Computed values

Ru(10-10) (clean surface), H2 adsorbed, 0.92 nm² cell by rev-vdW-DF2//r2SCAN+rVV10 (remark: this method missed its lab check on desorption; its electronic state is in doubt; r2SCAN+rVV10's magnetism here may be an artefact; the adsorbed molecule has a nearly broken bond) => E$_{ads}$ of the molecule (negative = bound) -0.59 eV
Ge(111), with one H on each top Ge atom, etch step (*Ge)SiI3 + HF(g) + H2O(g) → *GeH + H2O(g) + SiI3F(g) (HF breaking the last Si-Ge back bond, with H2O as the proton's relay), 1.25 nm² cell by r2SCAN+rVV10 (remark: the saddle covers only part of the step) => Si-F distance at the transition state (a bond that the reaction forms) 1.63 Å, O-H distance at the transition state (a bond that the reaction forms) 1.02 Å, Ge-H distance at the transition state (a bond that the reaction forms) 2.26 Å, fluorine–hydrogen separation in the transition state for the bond that breaks 2.60 angstrom, oxygen–hydrogen separation in the transition state for the bond that breaks 1.03 angstrom, silicon–germanium separation in the transition state for the bond that breaks 3.21 angstrom
hydrogen interstitial defect in amorphous In-Ga-Zn oxide of metal composition In:Ga:Zn = 2:1:3 by HISS (remark: a learned potential made the glass; leaves out levels buried in the valence band) => σ(occupied KS H level) over sites, q = -1 0.24 eV
thermal ALD of CoAl on Al/Co-terminated CoAl(110) from CoCp2, then Al(CH3CH(CH2)CH3)3, doses: 10 Pa for 2 s then 100 Pa for 10 s, with 5 s purges by a mean-field microkinetic model on optB88-vdW//rev-vdW-DF2 (worse than guessing on published processes) (remark: this model missed its lab check; the model has no sink for the precursor's carbon, so any that stays limits growth; no growth of CoAl, with solid C favoured; that may be false, as this functional puts deposition too far uphill) => net growth per cycle of aluminum at a deposition temperature of 100 °C 0.00 atoms/nm², net growth per cycle of cobalt at a deposition temperature of 100 °C 0.00 atoms/nm², net growth per cycle of aluminum at a deposition temperature of 200 °C 0.00 atoms/nm², net growth per cycle of cobalt at a deposition temperature of 200 °C 0.00 atoms/nm², net growth per cycle of aluminum at a deposition temperature of 300 °C 0.00 atoms/nm², net growth per cycle of cobalt at a deposition temperature of 300 °C 0.00 atoms/nm²